{"formula": "Mg8In", "sg": "I4/mmm", "xc": "PET-OMat-S (machine-learned potential)", "elastic constant C44 [GPa]": 17.22, "Poisson's ratio (Hill average)": 0.319, "longitudinal speed of sound in a polycrystal [km/s]": 4.674, "transverse speed of sound in a polycrystal [km/s]": 2.409, "elastic Debye temperature [K]": 283.3}
{"formula": "Mg3Se2Te", "sg": "Imm2", "xc": "DFT (PBEsol)", "lowest optical phonon at the zone centre (negative if imaginary) [cm⁻¹]": 55.84}
{"formula": "InGa4As2Sb3", "sg": "Imm2", "case": "(001) biaxial strain, ε = -1%", "xc": "HISS", "theoretical band gap [eV]": 0.9}
{"formula": "InCl2Br", "sg": "C2/m", "case": "+3% shear strain between [010] and [001]", "xc": "HISS", "theoretical smallest direct gap [eV]": 5.147}